We ran r²SCAN on monoclinic Au2Cu8Si in C2/m and found that its volume per atom is 12.7 Å³ per atom.
When the (10-10) surface of Zr3Pt2PdZn3 in P-62m (18.6 Å film) is calculated with SOGGA, the electronic DOS in a window of about ±0.2 eV centered on the Fermi energy is 0.676 states/eV per atom.
When orthorhombic Fe4Co in Fmmm is calculated with DFT-LDA, the magnetic moment per atom is 2.39 μ_B/atom.
When a (100) slab of tetragonal Rh5Pt2 in I4/mmm (4.0-Å-thick slab) is calculated with r²SCAN, the electronic DOS in a window of about ±0.2 eV centered on the Fermi energy is 2.083 states/eV per atom.
When Ti2SbTe2 in R-3m is calculated with r²SCAN+D3(BJ), the a is 3.841 Å, the c-axis lattice parameter is 29.29 Å, the crystal density is 6.294 g/cm3, the average nearest-neighbor distance is 2.762 Å and the mean interlayer spacing ⟨d⟩ is 9.762 Å.
When a (110) slab of tetragonal RhPd4Ni4 in I4/mmm (11.2-Å-thick slab) is calculated with r²SCAN+rVV10, the E_vac − EF is 4.92 eV.
We ran HSE on a (010) slab of monoclinic KNaTl2O2 in Cm (5.3-Å-thick slab) and found that its average nearest-neighbor distance is 2.264 Å, its geometric slab thickness excluding atomic radii is 4.108 Å and its closest atom–atom distance is 2.165 Å.
When monoclinic Ge4SSe2Te in Pm is calculated with HSE, the theoretical direct band gap is 1.317 eV.